{"formula": "GaN", "case": "complex formed by the beryllium interstitial and cadmium at the gallium position, charge +1, C1 but nearly Cs symmetry, local vibrational mode: the 7th highest of 7, in a phonon gap", "xc": "r²SCAN", "remark": "its lab check passed, but had no case like this", "ν_harm(¹⁵N) − ν_harm(¹⁴N) for substitution of one N at a distance of 1.60 Å from the defect Be [1/cm]": -6.1}
{"formula": "2H-MoS2", "sg": "P63/mmc", "case": "Se on S's site next to interstitial H, 2H polytype, at the measured lattice, charge -1, Cs symmetry, local vibrational mode: the 3rd highest of 3, a bend or wag of H across its bond to S", "xc": "r²SCAN", "Δω_harm (³²S → ³⁴S, one S at 1.44 Å from the defect H atom) [1/cm]": -0.4}
{"formula": "MgO", "case": "complex formed by titanium at the magnesium position and boron at the magnesium position, charge +1, C1 symmetry, local vibrational mode: the 4th highest of 4", "xc": "r²SCAN", "remark": "its lab check passed, but had no case like this", "harmonic vibrational frequency shift on substituting ¹⁰B for the defect's ¹¹B [1/cm]": 20.7}
{"formula": "zinc-blende GaAs", "sg": "F-43m", "case": "interstitial C, charge +1, C2v symmetry, local vibrational mode: the 2nd highest of 2", "xc": "r²SCAN", "change in harmonic wavenumber when the defect's carbon-12 atom is replaced by carbon-13 [1/cm]": -26.9}